Simulation summary

| Compound | Space group | Theory | K0 [GPa] |
|---|---|---|---|
| CaMgAgLa | #216 | HSE06 | 36 |
| YScAl2N4 | C2/m | PET-OMat-S+D3(BJ) (machine-learned potential) | 202 |
| Ba2SrLaO4 | #12 | MACE-MPA-0 (machine-learned potential) | 69 |
| SnGe9 | #160 | MACE-MPA-0 (machine-learned potential) | 69 |
| Rb4SSe | #166 | rVV10 | 17 |
| Ag2B2Se3S | #1 | PBEsol | 25 |
| Hf2ZrTiSi2 | Fmm2 | PBEsol | 143 |
| Au2PdIn | I-4m2 | PBEsol | 155 |
| Cd2YPO6 | R-3 | MACE-MPA-0 (machine-learned potential) | 156 |
| HfRuNiAl | #216 | PBEsol | 192 |
| TaRuNi4 | #216 | MACE-MPA-0 (machine-learned potential) | 273 |
| Cd3Hg3S2Se4 | #156 | PBEsol | 54 |